DFT results

N on O's site in amorphous Ga-Zn oxide (Ga:Zn = 1:1), charge +1, as N bonded to an O, with O bonded to Zn at 2.00 Å, Zn at 2.12 Å, Zn at 2.22 Å, Zn at 2.44 Å, and N bonded to Ga at 1.91 Å, Ga at 2.06 Å, Zn at 2.06 Å / r²SCAN (remark: a learned potential made the glass; the holes would rather be in the valence band) / O-N bond length 1.560 Å / highest harmonic wavenumber of the defect's atoms, with the host held 738 cm-1 / Bader charge of that O -0.88 e / Bader charge of that N -0.93 e